Computed values

Q: What does r2SCAN with HSE06 band edges give for interstitial N (N_i) in NaPO3NH3 [P6_3]?
A: The emission width at 300 K (hole capture at charge -1) is 1.03 eV.

Task: estimate the DFT (r2SCAN) result for a (10-14)-oriented SiB6 surface [R-3m] (B termination above 2 B).
Answer: work function 4.72 eV

Q: What does DD-RSH-CAM give for interstitial Y (Y_i) in Y4Al2O9 [P2_1/c]?
A: The transition level above valence band (+3/+2) is 6.04 eV, the transition level below conduction band (+3/+2) is 1.67 eV, the transition level above valence band (+2/+1) is 6.17 eV, the transition level below conduction band (+2/+1) is 1.54 eV, the transition level above valence band (+1/0) is 6.47 eV and the transition level below conduction band (+1/0) is 1.23 eV.

Task: estimate the r2SCAN+rVV10 with HSE06 band edges result for Pb at the Bi position (PbBi) in BiInTe2 [R3m] (in the growth limit that most favours this defect) (remark: The perfect crystal gains by a distortion that a defect or a carrier set off in another calculation, so it is probably unstable at 0 K, and these numbers are for the undistorted form).
Answer: formation energy with Fermi level in mid gap -0.15 eV

Q: What does DFT (r2SCAN) give for the (010) surface of La2PtCu [Pmc21] (ending in half a plane of LaCu over LaCu)?
A: The work function is 2.73 eV.

Task: estimate the DFT (r2SCAN) result for a (100)-oriented Ti8CN7 surface [Fm-3m] (Ti4N4 termination above Ti4CN3).
Answer: work function 2.77 eV

Q: What does DFT (r2SCAN) give for Zr3Ta2C5 [R-3m]?
A: The states at Fermi level with spin-orbit coupling is 0.25 per eV per atom and the cohesive energy with spin-orbit coupling is 7.90 eV/atom.

Q: What does DFT (r2SCAN) give for a (110)-oriented Sc6Zr2N surface [C2/c] (Sc termination above Sc and Zr and, on the other side, Sc termination above Sc2N)?
A: The mean surface energy is 1.51 J/m² and the mean tensile surface stress averaged over directions is 1.1 N/m.